DFT results

We ran DFT (r2SCAN) on high quartz (SiO2) (-0.75% [1-100] uniaxial strain) (remark: doubtful) and found that its hole mass (harmonic mean over directions) is 2.710 m_e.

We ran DFT (PBE) on NiPtFe2 [Cmmm] (-3% [001] uniaxial strain) and found that its net moment is 1.60 μB/atom.

We ran PBE+D2 on V2CN [P4/mmm] and found that its density of states within about 0.2 eV of the Fermi level is 0.659 states/eV per atom and its mean Fermi velocity is 4.514 10⁵ m/s.

We ran DFT (PBEsol) on ordered Sn0.75Si0.25O2 [R-3] and found that its bulk modulus is 234 GPa.